Compound  System  Method  Remark  Solute-induced increase in specific grain boundary resistance [fΩ m²]  RA [fΩ m²]  R̄ [%]  Area-normalized Landauer conductance [×10¹⁵ S/m²]
F-doped Σ7 (321)[-111] symmetric tilt grain boundary of bcc Mo  interstitial segregant, 5.38 atoms/nm² of boundary  r2SCAN + Landauer transport  this method missed its lab check on pure metals' clean boundaries; may not be converged  0.335  1.10  56.7  0.5148